{"compound": "Ru", "space_group": "P63/mmc", "system": "under (10-10)[0001] shear, all other stress components relaxed", "method": "DFT-r2SCAN", "linear-elastic shear modulus [GPa]": 199}
{"compound": "ScAl3", "space_group": "Pm-3m", "system": "L12 structure, in shear on (111) along [11-2], other stresses relaxed", "method": "DFT-r2SCAN", "linear-elastic shear modulus [GPa]": 85}
{"compound": "NbN", "space_group": "Fm-3m", "system": "under (001)[110] shear, all other stress components relaxed", "method": "DFT-r2SCAN", "remark": "in r2SCAN the structure is unstable, or nearly so, even before it's strained", "linear-elastic shear modulus [GPa]": 66}
{"compound": "Cu", "space_group": "Fm-3m", "system": "under (110)[001] shear, all other stress components relaxed", "method": "DFT-r2SCAN", "linear-elastic shear modulus [GPa]": 92}